{"compound": "ScPdGa5", "space_group": "P4/mmm, #123", "method": "MS1", "formation energy [eV atom⁻¹]": -0.5}
{"compound": "NaNbS3", "space_group": "Amm2", "method": "DFT-r2SCAN", "formation energy [eV atom⁻¹]": -1.0}
{"compound": "Cu2ZnSiSe4", "space_group": "Pmn21", "method": "PET-OMAD-S (machine-learned potential)", "formation energy [eV atom⁻¹]": -0.4}
{"compound": "Zr2AgAuZn2", "space_group": "P-6m2, #187", "method": "rVV10", "remark": "doubtful: it includes the strain energy of another functional's geometry", "formation energy [eV atom⁻¹]": -0.3}
{"compound": "KNa3Te2", "space_group": "P-4m2, #115", "method": "DFT (LDA)", "remark": "doubtful: it includes the strain energy of another functional's geometry", "formation energy [eV atom⁻¹]": -0.9}
{"compound": "Li2GeF6", "space_group": "P-31m, #162", "method": "DFT-PBEsol", "formation energy [eV atom⁻¹]": -2.7}
{"compound": "LaRu", "space_group": "Pm-3m, #221", "method": "DFT-r2SCAN", "formation energy [eV atom⁻¹]": -0.1}
{"compound": "ScPd4Au", "space_group": "F-43m", "method": "DFT-r2SCAN", "formation energy [eV atom⁻¹]": -0.5}
{"compound": "HfAlSe", "space_group": "P4/nmm", "method": "vdW-DF3-opt2", "formation energy [eV atom⁻¹]": -0.8}
{"compound": "CaGeP2O8", "space_group": "C2/m", "method": "DFT-r2SCAN", "formation energy [eV atom⁻¹]": -2.5}
{"compound": "ZrW2S6", "space_group": "C2/m, #12", "method": "r2SCAN+SOC", "remark": "doubtful: it includes the strain energy of another functional's geometry", "formation energy [eV atom⁻¹]": -1.0}
{"compound": "BaAsO3", "space_group": "Fm-3m, #225", "method": "DFT-PBEsol", "formation energy [eV atom⁻¹]": -2.0}
{"compound": "YTiRuAg", "space_group": "P4mm, #99", "method": "DFT-HSE06", "formation energy [eV atom⁻¹]": -0.4}
{"compound": "Mg2SiGeBi4", "space_group": "I-4, #82", "method": "SG4", "formation energy [eV atom⁻¹]": 0.2}
{"compound": "RbLiCdTe2", "space_group": "I-4m2, #119", "method": "DFT-PBEsol", "formation energy [eV atom⁻¹]": -0.8}
{"compound": "CaMgAg", "space_group": "I4mm, #107", "method": "DFT (LDA)", "formation energy [eV atom⁻¹]": -0.2}
{"compound": "HgB2Si8N8", "space_group": "P-3m1, #164", "method": "rVV10", "formation energy [eV atom⁻¹]": 1.1}
{"compound": "Zr2Ti2CoIrSi4", "space_group": "C222, #21", "method": "BEEF-vdW", "formation energy [eV atom⁻¹]": -0.7}
{"compound": "BaCaTiSnO6", "space_group": "F-43m", "method": "MACE-MPA-0 (machine-learned potential)", "formation energy [eV atom⁻¹]": -2.7}
{"compound": "TlCuHfSe3", "space_group": "Cmcm, #63", "method": "PET-OMat-S (machine-learned potential)", "formation energy [eV atom⁻¹]": -0.9}
{"compound": "In7As4Sb3", "space_group": "R3m", "method": "DFT (LDA)", "remark": "doubtful: it includes the strain energy of another functional's geometry", "formation energy [eV atom⁻¹]": -0.1}
{"compound": "CuAgHgGeS4", "space_group": "I-4, #82", "method": "MS2", "formation energy [eV atom⁻¹]": -0.2}
{"compound": "Cs2Au2ZnHgTe4", "space_group": "C222, #21", "method": "rev-vdW-DF2", "formation energy [eV atom⁻¹]": -0.5}
{"compound": "CsHTe", "space_group": "P21/m, #11", "method": "DFT-r2SCAN", "formation energy [eV atom⁻¹]": -0.7}